antifluorite K<sub>2</sub>S by HSEsol => calculated band-gap energy 3.3 eV
MgZnSe2 (I-42d) by hybrid DFT (HSE06) => calculated band-gap energy 3.0 eV
tetragonal Cs2PdI2Cl4 (I4/mmm) by HSEsol => calculated band-gap energy 1.8 eV
TlInSi2Se6 (P1) by hybrid DFT (HSE06) => calculated band-gap energy 3.2 eV
Zr2I3Br3 (P-62m), no spin by HSEsol => calculated band-gap energy 1.0 eV
rhombohedral ThCm<sub>2</sub>O<sub>5</sub> (R-3m) by hybrid DFT (HSE06) => calculated band-gap energy 4.8 eV
tetragonal CsKSnI<sub>6</sub> (I-4) by G0W0 with spin-orbit coupling => calculated band-gap energy 1.8 eV
rhombohedral Na<sub>3</sub>P<sub>7</sub> (R3c) by hybrid DFT (HSE06) => calculated band-gap energy 2.5 eV
K5CuO2I2 (Pbam) by DFT (r2SCAN) => calculated band-gap energy 1.9 eV
claudetite (As<sub>2</sub>O<sub>3</sub>) (P2<sub>1</sub>/c) by DD-r2SCANH with spin-orbit coupling => calculated band-gap energy 6.1 eV [experiment: band gap 4.0 eV (monoclinic)]
cubic Cs<sub>2</sub>MnSnCl<sub>6</sub> (Fm-3m) by r2SCAN+U => calculated band-gap energy 2.9 eV
Zr5Ge3B (P63/mcm) by DFT (r2SCAN) => calculated band-gap energy 0.0 eV
rhombohedral Cs<sub>3</sub>Sb<sub>2</sub>Te<sub>3</sub> (R3) by hybrid DFT (HSE06) => calculated band-gap energy 2.1 eV
monoclinic PbLaO<sub>2</sub>Cl (P2<sub>1</sub>/m) by r2SCANh => calculated band-gap energy 4.3 eV
trigonal PaO<sub>2</sub>F (P-3m1) by hybrid DFT (HSE06) => calculated band-gap energy 5.0 eV
cubic SrI<sub>2</sub> (Fm-3m) by hybrid DFT (HSE06) => calculated band-gap energy 4.0 eV
A15 Ta<sub>3</sub>Au by DFT (r2SCAN) => calculated band-gap energy 0.0 eV [experiment: band gap 0 eV (A15, a metal, no gap)]
monoclinic Al<sub>3</sub>HTe<sub>4</sub> (Cm), no spin by hybrid DFT (HSE06) => calculated band-gap energy 1.9 eV
hexagonal Mg2PbN (P6_3/mmc) by DFT (r2SCAN) => calculated band-gap energy 0.0 eV
tetragonal Rb<sub>3</sub>TeBr (P4/nmm) by hybrid DFT (HSE06) => calculated band-gap energy 2.7 eV
orthorhombic PbIBr (Pnma) by hybrid DFT (HSE06) => calculated band-gap energy 3.5 eV
LaAu3O6 (P-3m1) by hybrid DFT (HSE06) => calculated band-gap energy 3.0 eV
monoclinic Fe<sub>3</sub>Cl<sub>8</sub> (C2) by DFT (r2SCAN) => calculated band-gap energy 0.3 eV
orthorhombic CuBe<sub>2</sub>AlSe<sub>4</sub> (Pmn2<sub>1</sub>) by hybrid DFT (HSE06) => calculated band-gap energy 3.3 eV
rhombohedral Cs<sub>2</sub>LiScCl<sub>6</sub> (R-3m) by DFT (PBE) => calculated band-gap energy 3.8 eV
trigonal CsVMo<sub>2</sub>O<sub>8</sub> (P-3m1) by r2SCAN+U => calculated band-gap energy 1.4 eV
tetragonal RbFeCrSe<sub>2</sub> (I-4m2) by hybrid DFT (HSE06) => calculated band-gap energy 1.2 eV
Na5La6O6Br13 (P2), no spin by DFT (r2SCAN) => calculated band-gap energy 2.3 eV
KYBe4N4 (I4/mcm) by hybrid DFT (HSE06) => calculated band-gap energy 3.2 eV
Cs2PbO3 (Cmcm) by DD-r2SCANH with spin-orbit coupling => calculated band-gap energy 4.0 eV
monoclinic KBiF4 (P2_1/m) by hybrid DFT (HSE06) => calculated band-gap energy 6.2 eV
inverse spinel Li<sub>2</sub>NiF<sub>4</sub> (P4<sub>1</sub>22) by DFT (r2SCAN) => calculated band-gap energy 3.5 eV